DFT results

Q: What does rev-vdW-DF2 give for the band of the Si-H stretch of SiH bonded to two Cl and Si (one mode per cell) at the reacting site after the step SiH2Cl2(g) → SiHCl2* + H* (at two neighbouring top atoms (bare Si and bare Si)) on otherwise H-saturated Si(111) surface (1.2 nm² surface cell) (remark: the product may have lower forms)?
A: The harmonic wavenumber is 2146 cm-1.

Task: estimate the r2SCAN+rVV10 result for the band of the bend of OH bonded to Si (mixed with the Si-O stretch of OH bonded to Si; motion of the slab's own bonds; the lower in wavenumber of 2 such; one mode per cell) at the reacting site before the step O-H* + O-SiH3* → (O)2SiH2* + H2 (earlier: SiH3(NiPr2) binds at O-H and loses NiPr2 as HNiPr2) on a-SiO₂ with 4.1 surface OH sites per nm² (1.5 nm² surface cell) (remark: such values missed their lab check in r2SCAN+rVV10; one small patch, and a learned potential made the glass).
Answer: harmonic wavenumber 1052 cm-1 and harmonic wavenumber with D in place of H 1018 cm-1